Computed values

ZrNbSe4, sheet; DFT (r2SCAN); workfunction 5.1 eV
Ni$_5$Pd$_2$Co$_2$, (100)-cut slab, film thickness ~10 Å, plane indexed on the ordered lattice, Pt replacing the outermost Co atoms; DFT-PBEsol; workfunction 5.2 eV
Ru$_2$NbZr(110) surface in Fm$\bar{3}$m, 4.5 Å thin film; DFT (r2SCAN); workfunction 4.0 eV
PbHgEu(10$\bar{1}$0) surface in P6$_3$mc, 8.6 Å thin film; DFT (r2SCAN); workfunction 4.2 eV
In$_6$Pt$_4$Ba(001) surface in I$\bar{4}$2m, 14.9 Å thin film; DFT (r2SCAN); workfunction 4.0 eV
GaMnGe(100) surface in I4/mmm, 7.8 Å thin film; DFT (r2SCAN); workfunction 4.5 eV
Bi$_3$Ba(111) surface in Pm$\bar{3}$m, 5.8 Å thin film; DFT (r2SCAN) (remark: doubtful); workfunction 3.2 eV
Ta3W4Mo in P4/mmm, (110) surface, 6.8 Å film; DFT-PBEsol; workfunction 4.8 eV
CuNi$_2$Sb, (110)-cut slab, ~10 Å thick, outermost Cu replaced by Ag; DFT-PBEsol; workfunction 4.6 eV
ZnMoZrHf(110) surface in F$\bar{4}$3m, 9.3 Å thin film; DFT (r2SCAN); workfunction 4.2 eV
La4Zn2O in I4/mmm, (001) surface, 14.6 Å film; DFT-PBEsol; workfunction 2.3 eV
Nb$_4$Ta$_5$Zr(101) surface in P4/mmm, 9.7 Å thin film; hybrid DFT (HSE06); workfunction 3.7 eV
Al$_5$Cu$_4$Rh, (110)-cut slab, approximately 9 Å thick, {310} in cubic notation; hybrid DFT (HSE06); workfunction 4.2 eV
Ru$_4$YP$_2$(001) surface in P4$_2$/mnm, 5.6 Å thin film; DFT-PBEsol; workfunction 4.4 eV
Y3ScAg2 in P4/mmm, (101) surface, 13.6 Å film; HSEsol; workfunction 3.5 eV
InAgZr$_2$(110) surface in P4/mmm, 6.6 Å thin film; HISS; workfunction 4.0 eV
NbSe$_2$I$_2$, neutral Nb vacancy in a sheet, simulation box of 30 atoms; vdW-DF-cx (remark: doubtful); workfunction 5.1 eV
Mn(0001) surface in P6$_3$/mmc, 4.0 Å thin film; DFT-PBEsol; workfunction 5.0 eV; vs experiment: Mn (bcc): work function = 4.1 eV
SnMgP(100) surface in P4/nmm, 8.8 Å thin film; DFT-PBEsol; workfunction 3.6 eV
WTa$_3$, (110)-cut slab, ~9 Å thick, outermost W replaced by V; DFT-PBEsol; workfunction 4.8 eV
Pb$_3$Ba(0001) surface in R$\bar{3}$m, 22.9 Å thin film; DFT-PBEsol; workfunction 3.2 eV
ZrS$_2$, (001)-cut slab, ~13 Å thick, outermost S replaced by Te; TASK; workfunction 4.9 eV
Ga$_2$CuAuLa(110) surface in P4/nmm, 8.7 Å thin film; optB88-vdW; workfunction 3.7 eV
CuAgCo$_2$(11$\bar{2}$0) surface in R3m, 7.8 Å thin film; DFT-PBEsol; workfunction 4.4 eV
SnIrY(001) surface in Pnma, 4.0 Å thin film; HSE12s; workfunction 3.1 eV
PbHf$_2$C MAX phase(11$\bar{2}$0) surface, 6.7 Å thin film; rev-vdW-DF2; workfunction 3.7 eV
HfNb2Te6 in C2/m, sheet, 1 layer; DFT (LDA); workfunction 5.0 eV
Sc3SnO in P4/mbm, (100) surface, 9.2 Å film; r²SCAN+rVV10; workfunction 2.8 eV
NbNiGe in I4/mmm, (001) surface, 12.9 Å film; HSEsol; workfunction 3.3 eV
Zn$_5$Pd$_6$Hf(010) surface in Cmmm, 6.0 Å thin film; hybrid DFT (HSE06); workfunction 4.4 eV
Hf$_4$NO(001) surface in P2$_1$/c, 14.0 Å thin film; hybrid DFT (HSE06); workfunction 3.8 eV
PtHfSi(010) surface in P2$_1$/m, 5.8 Å thin film; rev-vdW-DF2; workfunction 4.7 eV